Computed values

We ran DFT (PBEsol) on ScV2B6 (space group P6/mmm) and found that its lowest ω_opt(Γ) (< 0 if imaginary) is 287.5 cm-1. When HfZr2Ga2 (space group #127) is calculated with DFT (PBEsol), the lowest ω_opt(Γ) (< 0 if imaginary) is 76.47 cm-1. When LaRhGa (space group P-62m) is calculated with PET-MAD-S 1.6 (machine-learned potential), the lowest ω_opt(Γ) (< 0 if imaginary) is 36.21 cm-1. When Fe5Ni6Ge (space group #71) is calculated with DFT (r2SCAN), the lowest ω_opt(Γ) (< 0 if imaginary) is 99.34 cm-1. We ran DFT (PBEsol) on Cs2AgCl (space group #63) and found that its lowest ω_opt(Γ) (< 0 if imaginary) is 17.21 cm-1. When MnAgZn (space group #129) is calculated with DFT (PBEsol), the lowest ω_opt(Γ) (< 0 if imaginary) is 79.47 cm-1. When ordered RuGe0.5Si0.5 (space group #4) is calculated with PET-MAD-S 1.6 (machine-learned potential), the lowest ω_opt(Γ) (< 0 if imaginary) is 114.4 cm-1. When Hf2TiNbN4 (space group #119) is calculated with MACE-MPA-0 (machine-learned potential), the lowest ω_opt(Γ) (< 0 if imaginary) is 83.94 cm-1. We ran PET-MAD-S 1.6 (machine-learned potential) on Cd2SnGeP4 (space group I-4) and found that its lowest ω_opt(Γ) (< 0 if imaginary) is 62.49 cm-1. When UMn4P2 (space group #136) is calculated with DFT-LDA, the lowest ω_opt(Γ) (< 0 if imaginary) is 94.73 cm-1. When TiCo6Al5 (space group #65) is calculated with EAM (force field), the lowest ω_opt(Γ) (< 0 if imaginary) is -39.73 cm-1. We ran DFT (PBEsol) on Hf2VC3 (space group P-3m1) and found that its lowest ω_opt(Γ) (< 0 if imaginary) is 123.4 cm-1. We ran DFT (PBEsol) on Mg3Ir2CuIn3 (space group #189) and found that its lowest ω_opt(Γ) (< 0 if imaginary) is 77.05 cm-1. We ran DFT (PBEsol) on TaCuGe (space group Pnma) and found that its lowest ω_opt(Γ) (< 0 if imaginary) is 55.67 cm-1. When PtAu4Ag (space group #36) is calculated with EAM (force field), the lowest ω_opt(Γ) (< 0 if imaginary) is 31.97 cm-1. When CaCuAs (space group #187) is calculated with DFT (PBEsol), the lowest ω_opt(Γ) (< 0 if imaginary) is 111.5 cm-1. We ran PET-OMat-S (machine-learned potential) on ordered Cs0.2Rb0.8Br (space group #139) and found that its lowest ω_opt(Γ) (< 0 if imaginary) is 18.39 cm-1. When CuInSn (space group #216) is calculated with PET-OMAD-S (machine-learned potential), the lowest ω_opt(Γ) (< 0 if imaginary) is 121.8 cm-1. When ScIrCoGa (space group #216) is calculated with DFT (PBEsol), the lowest ω_opt(Γ) (< 0 if imaginary) is 177.6 cm-1. When WMo2SSe5 (space group #8) is calculated with PET-OMAD-S+D3(BJ) (machine-learned potential), the lowest ω_opt(Γ) (< 0 if imaginary) is 102.4 cm-1. When Hf3Pd2In3 (space group #189) is calculated with SevenNet-0 (machine-learned potential), the lowest ω_opt(Γ) (< 0 if imaginary) is 57.20 cm-1. We ran MACE-MPA-0 (machine-learned potential) on SrYGa4 (space group #119) and found that its lowest ω_opt(Γ) (< 0 if imaginary) is 55.79 cm-1. When TaPt (space group Pmma) is calculated with DFT (PBEsol), the lowest ω_opt(Γ) (< 0 if imaginary) is 49.85 cm-1. When K2NaSbO4 (space group I-4) is calculated with MACE-MPA-0+D3(BJ) (machine-learned potential), the lowest ω_opt(Γ) (< 0 if imaginary) is 40.42 cm-1. When LaAuO (space group #166) is calculated with DFT (PBEsol), the lowest ω_opt(Γ) (< 0 if imaginary) is 67.50 cm-1. When ordered Cs0.2Rb0.8I (space group #71) is calculated with DFT (PBEsol), the lowest ω_opt(Γ) (< 0 if imaginary) is 21.16 cm-1. When Hf5Zn (space group Cmmm) is calculated with PET-OMat-S (machine-learned potential), the lowest ω_opt(Γ) (< 0 if imaginary) is 87.32 cm-1. We ran DFT (PBEsol) on Hf5Co4Zn (space group #123) and found that its lowest ω_opt(Γ) (< 0 if imaginary) is 38.22 cm-1. When Sr4PbS5 (space group #87) is calculated with DFT (PBEsol), the lowest ω_opt(Γ) (< 0 if imaginary) is 51.52 cm-1, the average ε_∞ is 6.177, the direction-averaged n(0) is 2.485 and the n_e − n_o is 0.260. We ran DFT (r2SCAN) on CsHSe (space group #160) and found that its lowest ω_opt(Γ) (< 0 if imaginary) is 57.33 cm-1. When HfRhAl (space group Pnma) is calculated with PET-OMAD-S (machine-learned potential), the lowest ω_opt(Γ) (< 0 if imaginary) is 60.66 cm-1. We ran EAM (force field) on TaMoFe4 (space group #164) and found that its lowest ω_opt(Γ) (< 0 if imaginary) is 94.66 cm-1.